Computed values

Task: estimate the HSE06 result for LuAl3C3 (space group Pbca).
Answer: calculated band gap 0.7 eV

Task: estimate the HSE06 result for ZnBeSe2 (space group P-4m2) (temperature: 300).
Answer: lattice thermal conductivity along c at 300 K by the Boltzmann equation in HSE06 18.64 W/(m K)

Task: estimate the r2SCAN result for spinel MgSc2Te4.
Answer: lattice thermal conductivity in its best direction at 300 K by the Boltzmann equation in r2SCAN 4.05 W/(m K)

Task: estimate the r2SCAN result for LiMgIn (space group P3m1).
Answer: net magnetic moment 0.0 μB per atom

Task: estimate the r2SCAN result for the (010) surface of Sr2GdRuO6 (space group P21/c).
Answer: surface energy 1.2 J/m²

Task: estimate the HSE06, with r2SCAN's spin-orbit correction result for AgCuHgSiS4 (space group I-4).
Answer: calculated band gap in the photodiode 1.44 eV

Q: What does HSE06 give for PbSb2O6-type CaSb2O6 (space group P-31m)?
A: The calculated least direct gap is 5.24 eV, the density is 5.23 g/cm³ and the energy above competing phases is -98 meV/atom.

Task: estimate the AMSET without the carriers' screening of phonons (r2SCAN's bands fitted to HSE06's, with spin-orbit coupling) result for spinel HgIn2S4.
Answer: share of polar phonons in the pure crystal's scattering of electrons at 900 K 97 %, ratio of the best axis's peak power factor with electrons at 900 K by AMSET to the worst axis's at that doping 1.0, peak power factor with electrons at 900 K by AMSET along the best axis 3.8 μW/(cm K²), conductivity with 10¹⁹ electrons per cm³ at 900 K by AMSET 114 S/cm and mobility with 10¹⁹ electrons per cm³ at 900 K by AMSET 71 cm²/(V s)